With PET-OMAD-S (machine-learned potential), we obtain for the (11-20) surface of ZrSiC2 (R3m) (5.0 Å film) an E_surf of 1.58 J/m2.
Calculations on a neutral arsenic-on-phosphorus antisite defect (site 3 of 3) in a sheet of AsP (36 atoms per supercell) with r²SCAN+rVV10 yield an ionization potential of 4.68 eV.
With DFT (PBEsol), we obtain for a neutral phosphorus-on-nitrogen antisite defect (site 1 of 3) in monoclinic Nb3TaPN3 (Pm, #6) (32 atoms per supercell) (remark: doubtful: the average over energy may be far from the value at the Fermi level itself, and can even change the other way) a density of states within about 0.4 eV of the Fermi energy of 0.155 states/eV per atom.
Calculations on tetragonal barium strontium telluride BaSrTe2 (P4/mmm, #123) with r²SCAN0 (remark: doubtful: it includes the strain energy of another functional's geometry) yield an enthalpy of mixing ΔH_mix from the Fm-3m end members BaTe and SrTe of 25.32 meV per atom.
With MACE-MPA-0 (machine-learned potential), we obtain for bismuth incorporated on the selenium sublattice (next to 3 Mo) in hexagonal tantalum molybdenum selenide TaMoSe4 (P-6m2, #187) (1/16 substitution) (remark: doubtful: it includes the strain energy of another functional's geometry) a substitutional energy of 1.78 eV.
Calculations on orthorhombic intermetallic CoAuIn2 (Cmmm, #65) with WC (remark: doubtful) yield a net spin moment of 0.22 Bohr magnetons per atom.
With MACE-MPA-0+D3(BJ) (machine-learned potential), we obtain for a (110) slab of anatase HfO2 (I41/amd, #141) (film thickness 7.1 Å) an E_surf of 1.98 J/m2.
With HSE06@PBE, we obtain for a sheet of Sb2Se3 (Pnma) (2 layers) an electron affinity χ of 4.04 eV. As measured, Sb2Se3 (Pnma) has an electron affinity of 4.15 eV.
With DFT (PBE), we obtain for gold incorporated on the ruthenium sublattice in tetragonal intermetallic TaRuCoAl (P4mm, #99) (1/8 substitution) a density of states within about 0.4 eV of the Fermi energy of 0.658 states/eV per atom.
With r2SCAN meta-GGA, we obtain for gallium incorporated on the zinc sublattice (site 3 of 3) in monoclinic magnesium mercury zinc sulfide MgHg2Zn3S6 (Cm, #8) (1/6 substitution) a substitutional energy of 1.31 eV.
With PET-OMat-S (machine-learned potential), we obtain for the (001) surface of rock-salt GeC (Fm-3m) (10.8 Å film) an E_surf of 0.71 J/m2.
Calculations on a neutral carbon-site vacancy (next to 2 Nb and 4 Ti) in tetragonal NbTiCN (I-4m2, #119) (pure-element reservoirs, 32-atom supercell) with DFT (PBEsol) yield a formation energy of 1.23 eV.